DFT results

crystal  method  remark  0 K thermochemical threshold energy [eV]
the gas-phase dissociative ionization e⁻ + BMe(OH) → B(OH) + CH3⁺ + 2 e⁻  r²SCAN-D4//ωB97X-D3(BJ)  not checked against measurements  12.72